- normal spinel MgAl₂O₄, Ce on the Al site: DD-RSH-CAM nearest-neighbour Ce–O distance, charge state -2 2.33 Å, Ce off-site displacement, q = -2 0.19 Å
- In-Ga-Zn oxide (amorphous, 4:1:1 metal atomic ratio), Ga atom (bonded to 4 O; 3.86 Å from the defect) at an O vacancy (charge +2; the missing O was bonded to 2 In, 1 Ga and 1 Zn; nearest metals Zn at 2.2 Å, Ga at 2.3 Å, In at 2.5 Å, In at 2.5 Å and Ga at 3.2 Å): DFT-r2SCAN (remark: such values missed their lab check; a learned potential made the glass; includes a lasting rearrangement of the glass) ⁷¹Ga C_Q 10.5 MHz, ηQ 0.81
- SiO₂ α-quartz (0001) with 9.7 geminal Si–OH per nm², following replacement of 9.7 OH per nm² with F, one impact of a neutral 25 eV Ar atom, perpendicular incidence, path 1.19 Å from F lying 1.3 Å above the top and 1.39 Å from Si lying at the top itself, slab temperature 0 K, depths referenced to the highest host atom, positive downward: r2SCAN molecular dynamics (remark: one trajectory, not a mean) substrate kinetic energy Ek at 1.2 fs 0.00 eV, substrate kinetic energy Ek at 7.1 fs 0.00 eV, substrate kinetic energy Ek at 13.1 fs 0.04 eV, substrate kinetic energy Ek at 19.3 fs 1.18 eV, substrate kinetic energy Ek at 20.7 fs 1.95 eV, substrate kinetic energy Ek at 26.5 fs 6.06 eV
- reactant complex of the gas-phase reaction MoH2Cp2 + SiCl(OSiH3)3 → MoHCp2Cl + SiH(OSiH3)3, singlet; second reactant: a molecular model of a chloride; surface modeled: silica: r2SCAN-D4//ωB97X-D3(BJ) (remark: not checked against measurements) enthalpy change from the free reactants at 298 K -26.8 kJ/mol
- hexagonal VN [P6̄m2], diffusion of interstitial Fe: DFT-r2SCAN Bader charge on Fe at the saddle point 0.31 e, local magnetic moment on Fe in the transition state 0.38 Bohr magnetons, transition-state relaxation volume 17.7 Å^3, shortest Fe-N interatomic distance at the saddle point 1.73 Å, shortest Fe-V interatomic distance at the saddle point 1.75 Å
- cubic GaP, pair made of Cd on the Ga site and Si on the Ga site, charge 0, Cs symmetry, local vibrational mode: the 3rd highest of 3: RPBE at r2SCAN's lattice harmonic wavenumber for a supercell of 64 lattice sites with single-k-point sampling 451 cm^-1
- orthorhombic PdSi [Pnma], freestanding [010]-oriented nanowire, 0.99 nm in diameter,, 18 atoms per unit cell, composition Pd₉Si₉, T = 300 K, transport along the wire axis: PBEsol + non-self-consistent spin-orbit coupling on rescaled r2SCAN geometries (remark: not checked against measurements) Sharvin conductance 4.52 G₀, ballistic conductance per unit area 0.459 ×10¹⁵ S/m², specific ballistic conductance (G/A) divided by its bulk value 0.933, bulk-normalized conductivity (CRTA, same τ as bulk) 0.601
- In-Ga-Zn oxide (amorphous, 2:3:1 metal atomic ratio), O atom (of a hydroxyl; neighbours In at 2.29 Å (which has 6 O), In at 2.38 Å (5 O), In at 2.41 Å (6 O); H at 0.983 Å; 0.98 Å from the defect) at interstitial H (charge -1; as a hydroxyl; nearest metals Ga at 2.3 Å, In at 2.8 Å, In at 2.8 Å, In at 2.9 Å and Ga at 2.9 Å): r2SCAN ΔSCF (remark: a learned potential made the glass; metals trap two of the electrons, and in HSE06 such forms are almost never as stable as charge +1; includes a lasting rearrangement of the glass; without the cell's charged background, about 0.2 eV higher per unit of positive charge) XPS chemical shift ΔEb of the O 1s level relative to its mean in the defect-free film 0.73 eV
- O-deficient site (V_O) with added F close to the a-Al₂O₃/a-SiO₂ interface, d_int = 1.2 Å (in a-Al₂O₃, from interface #2): DFT-r2SCAN (remark: one site in one model; not checked against measurements) binding energy with respect to atomic F (positive = exothermic binding), q = +1 → +1 6.88 eV, energy required to remove the F atom to a free atom, with the Fermi level at the CBM of amorphous Al₂O₃ 3.98 eV
- clean a-Al₂O₃ slab, Ga atom (bonded to 2 C, and to O of the surface) of intact adsorbed GaMe3, adsorbed at a surface density of 0.90 × 10¹⁴ per cm²: HSE06 ΔSCF on r2SCAN+rVV10 geometries (remark: its lab check passed, but had no case like this; one small patch, and a learned potential made the glass; partly dissociated, with a bond stretched by over 18%; its calibration, in a metal, may not carry over; at best metastable, as a reacted form is lower) BE(Ga 2p3/2) relative to E_vac of the surface prior to adsorption (single-line experimental calibration) 1123.33 eV
- amorphous Ga-Zn oxide (Ga:Zn = 2:1), O atom (bonded to 1 Ga and 2 Zn; 3.86 Å from the defect) at an O vacancy holding two H (charge +2; as one H on metal and a hydroxyl; the missing O was bonded to 2 Ga and 1 Zn; nearest metals Ga at 1.8 Å, Ga at 1.9 Å, Zn at 3.2 Å, Ga at 3.4 Å and Ga at 3.5 Å): DFT-r2SCAN (remark: such values missed their lab check; a learned potential made the glass) nuclear quadrupole coupling constant C_Q of ¹⁷O -4.23 MHz, ηQ 0.85
- amorphous-phase InGaZnO₄, one N2 molecule, at the migration bottleneck of one glass model, centred 1.25 Å from the nearest atom before gas insertion, tightest contact 2.21 Å from guest N to host O: r2SCAN+rVV10 (remark: not checked against measurements; a learned potential made the glass; bonds of the glass change; what the saddle joins is unconfirmed; the barrier is only a lower bound for its path; a lower path may be missing) ETS − E_gas for permeation (TS: highest point of the easiest path through the glass, gas: free-gas reference state) 3.92 eV, diffusion energy barrier ΔE_diff (top of the easiest pathway through the glass, with the lowest-energy site as zero) 3.54 eV, ΔE_ZPE for the barrier to permeation 0.05 eV
- amorphous indium-zinc oxide (1:5 In:Zn), Zn atom (with a share of the trapped electrons; neighbours O at 1.98, 2.00 and 2.18 Å; nearest metal Zn at 2.46 Å; 1.67 Å from the defect) at an O vacancy (charge 0; the missing O was bonded to 4 Zn; nearest metals Zn at 1.7 Å, Zn at 1.7 Å, Zn at 1.8 Å, Zn at 2.4 Å and Zn at 3.2 Å): DFT-r2SCAN (remark: not checked against measurements; a learned potential made the glass; with the core hole its sign may differ) initial-state zinc 1s core-electron binding energy minus its mean value in the film without defects 0.91 eV, ΔEB(Zn 1s, initial state) with respect to the same site in the defect-free cell 0.95 eV
- reaction Ru(cymene)(tmm)* → Ru(cymene)* + tmm* on Ru(0001) precovered with 7.5 CO per nm², 1.59 nm² cell, cymene: p-cymene, tmm: trimethylenemethane: rev-vdW-DF2 (remark: this method missed its lab check on clean surfaces' barriers; the path may rise further; any barrier to entering the layer is left out; only an estimate, as no saddle converged) ETS − E(gas-phase reactant) -0.91 eV
- bond cleavage in adsorbed CHC yielding C2* + H* on the Mo/Si termination of tetragonal MoSi₂(110): RPBE//rev-vdW-DF2 ETS − EIS, with the adsorbed reactant as initial state 1.12 eV
- wet-etch step in which HF in water breaks the Si-O bond of the SiO₂ cluster model Si(OH)₂F-OSi(OH)₃, 1 M etchant, 6 more waters treated explicitly, associative channel: ωB97M-V/SMD//B3LYP-D4 (remark: this method missed its lab check) product complex (PC) electronic energy relative to infinitely separated reactants -69.2 kJ/mol